Calculations on polar o-ZrO2 co-doped on the cation sublattice with Sr (3.12%) and Nb (6.25%) (0 GPa, Zr29Nb2SrO64 quasirandom supercell, single configuration) with r2SCAN+rVV10 yield a crystal volume per cation-sublattice site of 34.04 Å³ and a mean displacement of the anions along the polar axis from the cubic fluorite positions of 0.290 Å.
With r2SCAN+rVV10, we obtain for polar orthorhombic (Pca21) HfO2 with S on 1.56% of the anion sites (stress-free, Hf32O63S cell) (remark: not checked against measurements) a K_VRH of 224 GPa and a G_H of 117 GPa.